DFT results

With MGGAC, we obtain for diplatinum silicide (No. 139) (under +3.6% shear between [110] and [001]) a density of states within about 0.2 eV of the Fermi level of 0.238 states/eV per atom and a mean Fermi velocity of 10.99 10⁵ m/s.
Calculations on Mg3Y3AuSi2 (P-62m) with PBEsol yield a density of states within about 0.2 eV of the Fermi level of 0.281 states/eV per atom, a shear modulus (Hill average) of 54.16 GPa, a Young's modulus (Hill average) of 132.2 GPa, an elastic constant C11 of 141.1 GPa, an elastic constant C12 of 31.40 GPa and an elastic constant C13 of 61.31 GPa.
With HISS, we obtain for Sc₂TiN₃ (scandium titanium nitride) (No. 164) (at the lattice parameters of Sc₂HfN₃) a density of states within about 0.2 eV of the Fermi level of 0.188 states/eV per atom.
With PBEsol, we obtain for NbSbS (Immm) a density of states within about 0.2 eV of the Fermi level of 0.719 states/eV per atom.